- Ti6CoIr [Pm-3]: PBE volume 15 Å3/atom
- cubic K$_2$TiF$_6$ [Fm$\bar{3}$m, cubic]: HSE06 calculated bandgap 7.4 eV
- Cd3Sb5O14 [P1]: r2SCAN volume 13 Å3/atom
- chalcopyrite BeCN$_2$: r2SCAN density ρ 3.34 g cm⁻³, cohesive energy of the solid 5.71 eV/atom